DFT results

Within r2SCAN+SOC, the (001) face of titanium arsenide in P2$_{1}$3 (10.0-Å-thick slab) is found to have a work function φ of 4.30 eV.

The (010) face of V$_{3}$B$_{4}$ in Immm (4.5-Å-thick slab) was studied in HSE06 hybrid DFT, where its work function φ equals 4.65 eV.

The (0001) face of Ca$_{2}$RuZn$_{6}$ in P-3m1 (5.8-Å-thick slab) was studied in r2SCAN meta-GGA, where its work function φ equals 3.84 eV.

Within rMS-RPBEl, the (11-20) face of ScHfN$_{2}$ in R-3m (9.5-Å-thick slab) is found to have a work function φ of 2.52 eV.

Within rev-vdW-DF2, the (10-11) face of IrPd$_{2}$Sn$_{4}$ in R-3m (10.8-Å-thick slab) is found to have a work function φ of 4.33 eV.

A (100) film of Y3Sc7 (about 8 Å thick ({110} on the underlying cubic axes), with Hf for the outermost Sc) was studied in rMS-RPBEl, where its work function φ equals 2.95 eV.

The (100) face of trinickel silicide in I4/mmm (8.7-Å-thick slab) was studied in r2SCAN meta-GGA, where its work function φ equals 4.77 eV.

The (101) face of YGeS in P4/nmm (13.7-Å-thick slab) was studied in DFT (PBEsol), where its work function φ equals 4.24 eV.

Within mTASK, the (100) face of NdCoSb$_{2}$ in P4/nmm (4.3-Å-thick slab) (remark: doubtful) is found to have a work function φ of 3.77 eV.

The (101) face of PdAuIn$_{4}$ in P4/mmm (14.9-Å-thick slab) was studied in r2SCAN+D3(BJ)-ATM, where its work function φ equals 4.12 eV.

The (10-10) face of Hf$_{3}$Rh$_{2}$PdAl$_{3}$ in P-62m (12.3-Å-thick slab) was studied in HSE06 hybrid DFT, where its work function φ equals 4.04 eV.

Within r2SCAN meta-GGA, the (100) face of LaMnFeSi$_{2}$ in I-4m2 (7.9-Å-thick slab) is found to have a work function φ of 3.76 eV.

Within r2SCAN meta-GGA, the (010) face of Sc$_{5}$ZrP$_{6}$ in C2/m (16.7-Å-thick slab) is found to have a work function φ of 3.88 eV.

A (010) film of ScZrZn2 (about 14 Å thick ({110} on the underlying cubic axes), with Lu for the outermost Sc) was studied in HSE06 hybrid DFT, where its work function φ equals 3.89 eV.

Within DFT-LDA, the (100) face of SrAg$_{2}$Al$_{2}$ in I4/mmm (8.7-Å-thick slab) is found to have a work function φ of 3.74 eV.

The (010) face of Pd$_{8}$AuSn$_{2}$ in Immm (10.8-Å-thick slab) was studied in r2SCAN+rVV10, where its work function φ equals 4.88 eV.

The (11-20) face of SrZnGa in P6$_{3}$/mmc (9.1-Å-thick slab) was studied in HSE06 hybrid DFT, where its work function φ equals 3.38 eV.

Within HSE06 hybrid DFT, the (100) face of Cs$_{3}$PtO$_{4}$ in I4/mmm (13.5-Å-thick slab) is found to have a work function φ of 4.50 eV.

The (100) face of YNbSi in P4/nmm (13.9-Å-thick slab) was studied in r2SCAN+SOC, where its work function φ equals 3.72 eV.

Within PBEsol+SOC, the (010) face of Fe$_{2}$HfSi$_{2}$ in Pbcm (3.5-Å-thick slab) is found to have a work function φ of 4.37 eV.

A (100) surface slab of CaCo$_{2}$Si$_{2}$ (thickness t ≈ 10 Å) was studied in r2SCAN meta-GGA, where its work function φ equals 4.12 eV.

The (10-10) face of HgBi$_{2}$ in P-3m1 (15.6-Å-thick slab) was studied in rVV10, where its work function φ equals 4.33 eV.

Within HSE06 hybrid DFT, the (100) face of RuWO$_{5}$ in Pmma (7.7-Å-thick slab) is found to have a work function φ of 4.53 eV.

The (010) face of HfRhAl in Pnma (8.5-Å-thick slab) was studied in vdW-DF3-opt1, where its work function φ equals 4.60 eV.